Formula	Space group	Method	Theoretical Eg^SOC [eV]
Ca3AgAu3	Imm2	r2SCAN	0.00
Ni9SnGe2	#123	r2SCAN	0.00
La4Au2In5	#10	r2SCAN	0.00
Ni8Ir	#139	r2SCAN	0.00
Y8PtSe3S4	#166	HSE06	0.00
YBi2F11	#72	HSE06	0.00
La2Pd3AuSi4	#115	r2SCAN	0.00
CaY2SnC	#123	HSE06	0.00
HgAs2Cl6	C2/c	r²SCAN+rVV10	0.00
Ba2Pt6GeAs	#166	r2SCAN	0.00
Sr3Ir2As4	#12	HSE06	0.00
TaSiSe	#129	HSE06	0.00
WRu3Ga2	#123	r2SCAN	0.00
PtRhTe2	R3m	r²SCAN+rVV10	0.00
Ba6PdPtIn	#149	r2SCAN	0.00
Ta3WTe2S6	#44	r²SCAN+rVV10	0.00